Simulation summary

[r²SCAN] Rh32Be15Si17 (Im-3m): centre of the filled Rh d states = -4.13 eV